Relaxed structures from a DFT study of a free-standing (111) film of 6 cation layers cut from monoclinic (P21/c) Hf0.5Zr0.5O2; Hf and Zr in alternate planes, bare, doped with 2 Y for Hf and 1 O vacancy per 49 Å² cell

They can include metastable forms, forms that only their symmetry keeps from distorting, and reference structures, such as a clean host or a free molecule. Many lattices were held, and may come from another functional. Learned potentials proposed many of the starting structures, and made any amorphous part.

A film (10 Hf, 47 O, 2 Y and 12 Zr atoms), relaxed in r2SCAN+rVV10:
71
Lattice="7.2949 0 0 -3.1298 6.7151 0 0 0 30.3" pbc="T T F"
O -1.097 6.105 7.001
O -0.306 1.225 7.326
O 1.778 5.401 7.284
O 3.486 2.103 7.533
Zr 1.663 1.072 7.944
Zr 5.235 0.673 8.006
Hf -0.102 4.871 8.229
Hf 3.2 4.118 8.293
O 1.283 3.251 8.627
O 5.265 4.14 8.646
O 0.166 6.655 9.147
O 3.123 5.957 9.289
O 5.535 1.648 9.788
O 1.126 0.977 10.011
O 3.29 3.4 10.211
O -0.136 4.431 10.412
Zr 5.299 3.431 10.737
Zr 1.376 2.951 10.854
Hf 6.549 0.251 11.019
Hf -0.465 6.508 11.14
O -2.362 5.533 11.464
O 1.524 6.562 11.645
O -0.448 2.227 11.867
O 2.399 1.531 12.135
O 1.882 3.987 12.567
O 4.695 3.263 12.821
O -0.394 5.609 13.069
O 3.483 6.709 13.247
Zr 1.584 5.716 13.62
Zr -2.312 5.237 13.691
Hf 6.236 2.069 13.906
Hf 2.837 2.567 13.85
O 4.337 1.113 14.281
O 0.921 2.188 14.448
O 3.124 4.514 14.721
O -1.338 3.786 14.971
O -1.834 6.277 15.396
O 0.983 5.567 15.684
O 6.307 1.192 15.867
O 2.893 2.284 16.065
Zr 0.979 1.321 16.431
Zr 4.413 0.818 16.516
Hf -0.877 4.832 16.659
Hf 2.525 4.359 16.78
O 0.624 3.414 17.118
O 4.517 4.458 17.301
O 2.539 0.101 17.499
O 2.259 6.082 17.831
O 4.796 1.804 18.268
O 0.387 1.134 18.475
O 2.604 3.475 18.728
O -0.819 4.602 18.918
Zr 4.586 3.584 19.282
Zr 0.701 3.114 19.442
Hf -1.186 6.687 19.442
Hf 5.755 0.418 19.567
O 4.309 5.736 20.015
O 0.7 6.674 20.196
O 6.118 2.371 20.288
O 1.65 1.545 20.692
O 1.064 4.052 21.143
O 3.985 3.484 21.308
O 5.913 0.202 21.743
Zr 4.045 5.338 22.134
Y 0.748 5.92 22.38
Y 5.715 2.329 22.469
Zr 2.094 2.631 22.457
O -1.363 5.127 22.651
O 3.676 1.4 23.035
O 0.408 2.172 23.299
O 2.532 4.605 23.262

A film (10 Hf, 47 O, 2 Y and 12 Zr atoms), relaxed in r2SCAN+rVV10:
71
Lattice="7.2949 0 0 -3.1298 6.7151 0 0 0 30.2" pbc="T T F"
O -1.144 6.136 6.98
O -0.351 1.258 7.303
O 1.733 5.432 7.261
O 3.44 2.134 7.511
Zr 1.616 1.104 7.923
Zr 5.19 0.704 7.982
Hf -0.147 4.902 8.207
Hf 3.155 4.149 8.27
O 1.239 3.282 8.605
O 5.221 4.168 8.623
O 0.123 6.685 9.124
O 3.081 5.989 9.263
O 5.488 1.677 9.765
O 1.082 1.009 9.989
O 3.245 3.436 10.189
O -0.181 4.461 10.391
Zr 5.255 3.46 10.711
Zr 1.333 2.983 10.834
Hf 6.504 0.279 10.996
Hf -0.507 6.539 11.118
O -2.405 5.564 11.441
O 1.482 6.59 11.624
O -0.492 2.255 11.844
O 2.362 1.565 12.108
O 1.833 4.016 12.551
O 4.652 3.292 12.795
O -0.438 5.648 13.049
O 6.569 0.021 13.228
Zr 1.54 5.748 13.606
Zr -2.354 5.263 13.663
Hf 2.797 2.595 13.828
Hf 6.191 2.096 13.881
O 4.297 1.145 14.261
O 0.882 2.201 14.419
O 3.088 4.539 14.698
O -1.368 3.816 14.939
O -1.89 6.293 15.376
O 0.948 5.602 15.667
O 6.261 1.243 15.855
O 2.852 2.311 16.047
Zr 0.942 1.339 16.392
Zr 4.376 0.856 16.516
Hf -0.919 4.849 16.636
Hf 2.506 4.389 16.761
O 0.601 3.44 17.094
O 4.488 4.47 17.29
O 2.496 0.116 17.467
O 2.23 6.118 17.801
O 4.703 1.819 18.302
O 0.338 1.16 18.434
O 2.577 3.549 18.723
O -0.855 4.608 18.884
Zr 4.543 3.636 19.339
Zr 0.665 3.132 19.361
Hf -1.216 6.699 19.407
Hf 5.746 0.435 19.535
O 4.318 5.786 20.001
O 0.661 6.589 20.192
O 6.112 2.389 20.258
O 1.687 1.609 20.591
O 1.035 4.066 21.089
O 4.02 3.525 21.398
O 5.791 0.227 21.655
Zr 0.799 5.864 22.225
Y 4.148 5.532 22.304
Y 5.678 2.281 22.409
Zr 2.079 2.641 22.374
O -1.039 5.187 22.623
O 3.615 1.25 22.902
O 0.421 1.945 23.144
O 2.251 4.697 23.22

A film (10 Hf, 47 O, 2 Y and 12 Zr atoms), relaxed in r2SCAN+rVV10:
71
Lattice="7.2949 0 0 -3.1298 6.7151 0 0 0 30.5" pbc="T T F"
O -1.189 6.106 7.018
O -0.387 1.254 7.336
O 1.698 5.409 7.296
O 3.401 2.109 7.549
Zr 5.159 0.681 8.014
Zr 1.58 1.079 7.956
Hf -0.184 4.873 8.241
Hf 3.122 4.13 8.306
O 1.208 3.261 8.643
O 5.191 4.127 8.656
O 0.092 6.654 9.154
O 3.077 5.981 9.276
O 5.435 1.64 9.812
O 1.052 0.985 10.024
O 3.206 3.455 10.235
O -0.22 4.428 10.433
Zr 5.222 3.425 10.746
Zr 1.302 2.952 10.869
Hf 6.473 0.245 11.033
Hf -0.537 6.515 11.146
O -2.429 5.536 11.474
O 1.463 6.506 11.64
O -0.517 2.206 11.884
O 2.399 1.563 12.097
O 1.737 3.946 12.63
O 4.629 3.258 12.832
O -0.483 5.728 13.111
O 3.399 6.68 13.275
Zr 1.513 5.703 13.635
Zr -2.372 5.211 13.687
Hf 6.183 2.055 13.943
Hf 2.779 2.527 13.865
O 4.305 1.113 14.321
O 0.899 2.018 14.442
O 3.074 4.456 14.722
O -1.257 3.832 14.887
O -2.065 6.164 15.493
O 0.941 5.565 15.687
O 6.228 1.382 15.981
O 2.826 2.229 16.111
Zr 0.957 1.235 16.44
Zr 4.37 0.783 16.599
Hf -0.927 4.793 16.675
Hf 2.523 4.348 16.765
O 0.658 3.394 17.104
O 4.518 4.174 17.29
O -0.623 6.695 17.483
O 2.416 6.131 17.671
O 0.446 1.199 18.532
O 4.448 1.623 18.588
O 2.532 3.753 18.855
O -0.846 4.437 18.872
Zr 0.674 3.072 19.258
Zr 4.556 3.507 19.336
Y 5.917 0.264 19.642
Y -0.988 6.649 19.71
O 4.421 5.545 20.223
O -1.033 2.451 20.53
O 0.988 5.925 20.511
O 1.769 1.97 20.688
O 4.023 3.284 21.411
O 6.027 0.146 22.186
O -1.109 6.23 22.162
Zr 4.317 5.197 22.286
Hf 5.778 2.271 22.524
Hf 2.259 2.413 22.515
Zr 0.932 6.023 22.464
O 2.199 4.434 22.916
O 0.388 2.243 23.142
O 3.906 1.288 23.159
O 5.334 3.977 23.482

A film (10 Hf, 47 O, 2 Y and 12 Zr atoms), relaxed in r2SCAN+rVV10:
71
Lattice="7.2949 0 0 -3.1298 6.7151 0 0 0 30.3" pbc="T T F"
O -1.187 6.09 7.024
O -0.383 1.246 7.34
O 1.703 5.395 7.301
O 3.405 2.093 7.557
Zr 5.164 0.667 8.02
Zr 1.583 1.064 7.961
Hf -0.179 4.857 8.246
Hf 3.128 4.117 8.312
O 1.215 3.247 8.65
O 5.198 4.106 8.661
O 0.098 6.636 9.158
O 3.092 5.971 9.273
O 5.434 1.62 9.821
O 1.059 0.971 10.029
O 3.21 3.454 10.244
O -0.217 4.41 10.441
Zr 5.227 3.407 10.752
Zr 1.309 2.936 10.874
Hf 6.48 0.226 11.038
Hf -0.529 6.499 11.151
O -2.418 5.521 11.481
O 1.473 6.472 11.641
O -0.51 2.183 11.889
O 2.425 1.555 12.089
O 1.725 3.919 12.647
O 4.64 3.244 12.84
O -0.479 5.74 13.126
O 3.405 6.656 13.283
Zr 1.521 5.683 13.641
Zr -2.36 5.192 13.693
Hf 2.787 2.501 13.871
Hf 6.196 2.037 13.951
O 4.321 1.096 14.327
O 0.914 1.966 14.441
O 3.086 4.425 14.723
O -1.214 3.824 14.874
O -2.088 6.122 15.524
O 0.96 5.554 15.696
O 6.234 1.393 15.996
O 2.834 2.197 16.117
Zr 0.967 1.207 16.45
Zr 4.385 0.762 16.607
Hf -0.91 4.766 16.681
Hf 2.555 4.326 16.768
O 0.691 3.381 17.105
O 4.549 4.079 17.283
O -0.607 6.666 17.484
O 2.47 6.121 17.656
O 0.461 1.179 18.532
O 4.421 1.55 18.646
O 2.569 3.773 18.86
O -0.84 4.419 18.864
Zr 0.698 3.075 19.251
Zr 4.581 3.46 19.338
Y 5.95 0.214 19.648
Y -0.924 6.663 19.722
O 4.501 5.498 20.28
O -1.006 2.416 20.505
O 1.004 5.827 20.545
O 1.784 1.995 20.631
O 4.03 3.181 21.436
O 6.062 0.117 22.111
O -0.959 6.659 22.22
Zr 4.219 5.087 22.274
Hf 2.294 2.142 22.498
Hf 5.871 2.271 22.508
Zr 1.008 6.031 22.507
O 2.292 4.386 22.937
O 0.444 2.167 23.181
O -1.628 4.151 23.239
O 4.12 1.308 23.276

A film (10 Hf, 47 O, 2 Y and 12 Zr atoms), relaxed in r2SCAN+rVV10:
71
Lattice="7.2949 0 0 -3.1298 6.7151 0 0 0 30.6" pbc="T T F"
O -1.153 6.097 6.996
O -0.357 1.231 7.32
O 1.728 5.397 7.279
O 3.433 2.098 7.53
Zr 1.612 1.067 7.936
Zr 5.187 0.669 8
Hf -0.154 4.864 8.222
Hf 3.152 4.117 8.289
O 1.234 3.247 8.621
O 5.217 4.126 8.639
O 0.118 6.646 9.137
O 3.088 5.961 9.273
O 5.477 1.637 9.789
O 1.077 0.971 10.003
O 3.237 3.419 10.212
O -0.19 4.421 10.41
Zr 5.249 3.419 10.732
Zr 1.325 2.942 10.844
Hf 6.502 0.241 11.018
Hf -0.511 6.501 11.13
O -2.405 5.526 11.46
O 1.484 6.528 11.631
O -0.49 2.208 11.868
O 2.39 1.54 12.097
O 1.792 3.956 12.583
O 4.654 3.251 12.814
O -0.446 5.664 13.078
O 3.431 6.686 13.254
Zr 1.543 5.7 13.612
Zr -2.346 5.212 13.68
Hf 2.791 2.54 13.836
Hf 6.205 2.057 13.924
O 4.302 1.11 14.294
O 0.904 2.083 14.439
O 3.091 4.47 14.699
O -1.302 3.805 14.92
O -1.952 6.219 15.436
O 0.966 5.561 15.669
O 6.253 1.262 15.921
O 2.841 2.256 16.088
Zr 0.958 1.256 16.445
Zr 4.346 0.796 16.517
Hf 2.502 4.325 16.746
Hf -0.927 4.811 16.685
O 0.609 3.393 17.077
O 4.497 4.307 17.258
O 2.549 0.021 17.494
O 2.312 6.11 17.739
O 4.658 1.71 18.418
O 0.369 1.059 18.506
O 2.594 3.679 18.766
O -0.968 4.501 18.95
Zr 4.5 3.528 19.324
Y 0.633 3.079 19.359
Zr 5.913 0.323 19.452
Y -1.079 6.613 19.716
O 4.175 5.678 20.249
O 6.13 2.169 20.542
O 1.11 6.257 20.474
O 1.871 1.854 20.743
O 4.068 3.334 21.404
O -1.064 5.926 22.058
Zr 4.271 5.207 22.365
Zr 0.948 6.077 22.439
Hf 2.251 2.472 22.516
O 6.069 0.166 22.616
Hf 5.72 2.251 22.574
O 2.15 4.473 22.78
O 0.356 2.395 23.079
O 3.797 1.279 23.171
O 5.103 3.903 23.604

A film (10 Hf, 47 O, 2 Y and 12 Zr atoms), relaxed in r2SCAN+rVV10:
71
Lattice="7.2949 0 0 -3.1298 6.7151 0 0 0 30.5" pbc="T T F"
O -1.232 6.081 7.019
O -0.399 1.323 7.331
O 1.688 5.389 7.287
O 3.377 2.096 7.539
Zr 1.564 1.07 7.949
Zr 5.156 0.685 7.995
Hf -0.185 4.85 8.21
Hf 3.104 4.117 8.306
O 5.199 4.043 8.637
O 1.223 3.252 8.651
O 0.097 6.614 9.125
O 3.203 6.012 9.163
O 5.287 1.555 9.825
O 1.128 1.02 10.027
O 3.181 3.553 10.294
O -0.194 4.407 10.405
Zr 5.247 3.425 10.685
Zr 1.301 2.938 10.903
Hf 6.516 0.193 10.976
Hf -0.464 6.483 11.137
O -2.327 5.553 11.406
O 1.565 6.232 11.586
O -0.531 2.167 11.686
O 2.444 1.542 12.145
O 4.655 3.369 12.793
O 1.418 3.666 12.974
O -0.395 5.709 13.091
O 3.5 6.658 13.183
Zr 1.596 5.708 13.675
Hf 3.044 2.615 13.79
Zr -2.256 5.323 13.769
Y -0.952 2.133 13.863
O 4.37 1.089 14.225
O 3.176 4.551 14.698
O -1.332 3.903 15.027
O -1.799 6.389 15.461
O 0.97 5.496 15.708
O 2.524 2.283 15.807
O 6.496 1.253 15.879
Y 4.389 0.875 16.569
Zr 0.942 1.269 16.744
Zr 2.489 4.383 16.813
Hf -0.894 4.87 16.758
O 0.551 3.399 17.242
O 4.502 4.367 17.311
O 2.481 0.07 17.714
O 2.33 6.058 17.916
O 4.919 1.832 18.433
O 0.368 1.126 18.723
O 2.571 3.404 18.719
O -0.873 4.57 19.036
Zr 4.548 3.56 19.351
Zr 0.668 3.143 19.498
Hf 5.826 0.4 19.654
Hf -1.209 6.627 19.794
O 4.211 5.661 20.098
O 0.809 6.643 20.275
O 6.122 2.384 20.544
O 1.749 1.718 20.71
O 1.039 4.122 21.209
O 3.921 3.403 21.367
O -1.155 5.947 21.829
O 5.92 0.136 21.898
Zr 0.898 5.96 22.248
Zr 4.213 5.192 22.312
Hf 5.595 2.263 22.537
Hf 2.025 2.672 22.471
O 3.731 1.3 22.982
O 0.251 2.129 23.142
O 2.327 4.642 23.242
O 5.254 3.972 23.481

A film (10 Hf, 47 O, 2 Y and 12 Zr atoms), relaxed in r2SCAN+rVV10:
71
Lattice="7.2949 0 0 -3.1298 6.7151 0 0 0 30.5" pbc="T T F"
O -1.318 6.104 7.014
O -0.484 1.349 7.304
O 1.603 5.42 7.264
O 3.294 2.119 7.52
Zr 1.477 1.095 7.933
Zr 5.069 0.705 7.956
Hf -0.269 4.871 8.211
Hf 3.033 4.151 8.282
O 1.147 3.283 8.64
O 5.122 4.063 8.618
O 3.112 6.052 9.141
O 0.022 6.643 9.111
O 5.219 1.582 9.799
O 1.028 1.03 10.01
O 3.112 3.617 10.254
O -0.296 4.427 10.406
Zr 5.163 3.413 10.676
Zr 1.252 2.962 10.889
Hf 6.397 0.232 10.957
Hf -0.56 6.539 11.112
O -2.446 5.569 11.394
O 1.442 6.296 11.576
O -0.593 2.167 11.716
O 2.516 1.632 12.014
O 4.578 3.36 12.793
O 1.414 3.779 12.867
O -0.557 5.818 13.108
O 3.331 6.612 13.186
Zr 4.842 5.223 13.54
Zr 1.458 5.708 13.646
Y -0.977 2.134 13.94
Hf 2.777 2.472 13.909
O 4.268 1.068 14.321
O 1.128 1.45 14.462
O 3.088 4.513 14.732
O -1.36 4.21 15.019
O 0.996 5.566 15.778
O 6.202 1.462 16.053
O 2.957 2.357 16.183
Zr 4.413 0.844 16.596
Y 0.969 1.323 16.655
Hf 2.603 4.388 16.833
Zr -0.758 4.73 16.864
O 0.71 3.417 17.293
O 4.564 4.537 17.377
O -0.633 6.666 17.592
O 2.372 6.149 17.857
O 4.78 1.794 18.437
O 0.423 1.13 18.819
O 2.614 3.603 18.841
O -0.81 4.505 19.107
Zr 4.578 3.558 19.404
Hf 5.872 0.39 19.648
Zr 0.761 3.101 19.565
Hf -1.176 6.606 19.799
O 4.261 5.647 20.125
O 0.86 6.535 20.26
O 6.119 2.332 20.546
O 1.906 1.712 20.724
O 0.993 4.034 21.328
O 3.973 3.398 21.411
O -1.118 5.971 21.833
O 5.95 0.098 21.9
Zr 4.271 5.179 22.347
Zr 0.945 5.924 22.252
Hf 2.081 2.632 22.525
Hf 5.656 2.229 22.557
O 3.801 1.276 23.012
O 0.312 2.023 23.165
O 2.394 4.611 23.272
O 5.359 3.958 23.486

A film (10 Hf, 47 O, 2 Y and 12 Zr atoms), relaxed in r2SCAN+rVV10:
71
Lattice="7.2949 0 0 -3.1298 6.7151 0 0 0 30.5" pbc="T T F"
O -1.272 6.133 7.014
O -0.455 1.353 7.311
O 1.638 5.451 7.278
O 3.339 2.143 7.549
Zr 1.504 1.121 7.933
Zr 5.102 0.735 7.998
Hf -0.236 4.905 8.214
Hf 3.064 4.179 8.294
O 1.176 3.304 8.633
O 5.145 4.117 8.634
O 0.055 6.671 9.136
O 3.103 6.051 9.19
O 5.322 1.636 9.831
O 0.994 1.032 9.975
O 3.141 3.617 10.273
O -0.267 4.437 10.403
Zr 5.185 3.463 10.704
Zr 1.263 2.974 10.859
Hf 6.48 0.242 10.992
Hf -0.519 6.519 11.139
O -2.394 5.578 11.463
O 1.512 6.365 11.623
O -0.557 2.194 11.83
O 2.408 1.607 11.952
O 4.686 3.348 12.819
O 1.372 3.851 12.805
O 6.617 0.044 13.245
O -0.469 5.907 13.163
Zr 1.551 5.701 13.675
Hf 6.1 2.093 13.84
Y 2.845 2.558 13.827
Zr -2.306 5.297 13.758
O 4.434 1.097 14.28
O 3.142 4.601 14.74
O -1.185 3.843 14.889
O -1.882 6.27 15.539
O 6.565 1.41 15.725
O 0.956 5.496 15.744
O 2.564 2.21 16.027
Y 4.432 0.86 16.607
Zr 0.949 1.2 16.759
Zr 2.525 4.358 16.827
Hf -0.867 4.797 16.751
O 0.6 3.377 17.277
O 4.572 4.125 17.251
O -0.618 6.684 17.728
O 2.59 6.127 17.804
O 4.821 1.718 18.543
O 0.433 1.121 18.748
O 2.592 3.587 18.831
O -0.85 4.493 19.054
Zr 4.594 3.509 19.372
Zr 0.731 3.112 19.531
Hf 5.898 0.342 19.676
Hf -1.127 6.571 19.811
O 4.302 5.628 20.114
O 0.908 6.442 20.256
O 6.187 2.292 20.558
O 1.9 1.683 20.687
O 1.009 3.999 21.316
O 4.004 3.359 21.393
O 5.984 0.053 21.909
O -1.081 5.931 21.856
Zr 4.309 5.131 22.339
Zr 0.981 5.869 22.266
Hf 2.106 2.585 22.494
Hf 5.693 2.187 22.558
O 3.83 1.235 22.991
O 0.347 1.982 23.164
O 2.422 4.557 23.261
O 5.383 3.911 23.486
